formula  symmetry  method  remark  result
Cs2CuBi  Cmcm, orthorhombic  HSE06  -  computed least direct gap 1.48 eV
holmium chromate  I41/amd, tetragonal  r2SCAN+U  4f levels left out  computed least direct gap 0.62 eV
CoFeVO4  Cm, monoclinic  r2SCAN  -  computed least direct gap 0.43 eV
PbHgInF7  Cm, monoclinic  HSE06  -  computed least direct gap 4.91 eV; density 6.80 g/cm³; energy above competing phases 49 meV/atom
K2PdPt3O6  R-3m, rhombohedral  HSE06  -  computed least direct gap 1.13 eV
ordered K0.5Na2.5Bi  R-3m, rhombohedral  HSE06  -  computed least direct gap 0.34 eV
vacancy-ordered double perovskite rubidium hexabromotellurate  Fm-3m, cubic  HSE06  -  computed least direct gap 2.72 eV
KFeOSe  Ima2, orthorhombic  r2SCAN  -  computed least direct gap 1.58 eV
KCuSc2Se4  R3m  HSE06  -  computed least direct gap 1.95 eV
Ba5Ti3O11  Amm2, orthorhombic  HSE06  -  computed least direct gap 3.86 eV
MgSc2O4  Cmcm, orthorhombic  HSE06  -  computed least direct gap 4.90 eV
CsCuZn2Se3  P63/mmc  HSE06  -  computed least direct gap 0.31 eV; density 5.26 g/cm³; energy above competing phases 115 meV/atom
RaSr2Bi2  C2/c, monoclinic  HSE06  -  computed least direct gap 0.92 eV
ZnGaAsTe  Pmn21, orthorhombic  HSE06  -  computed least direct gap 1.53 eV
Cs5V2Sb2As2  C2/m, monoclinic  HSE06  -  computed least direct gap 0.51 eV
Cu2B2O5  P-1  r2SCAN  -  computed least direct gap 1.11 eV
PtSiS  P21  r2SCANh  -  computed least direct gap 1.92 eV
Ba2LaTaO6  Fm-3m, cubic  HSE06  -  computed least direct gap 4.97 eV
LiCo(SO4)2  P-4, tetragonal  r2SCAN+U  -  computed least direct gap 1.55 eV
Ba2RhNbO6  P-6m2, hexagonal  r2SCAN  -  computed least direct gap 2.28 eV
SiH2Br2  Fdd2, orthorhombic  HSE06  -  computed least direct gap 5.89 eV
K3NiO3  C2/m  r2SCAN+rVV10  -  computed least direct gap 1.07 eV
HfF4  Cmcm  r2SCAN  -  computed least direct gap 6.94 eV
MnFeF4  I41md, tetragonal  r2SCAN+U+rVV10  -  computed least direct gap 2.90 eV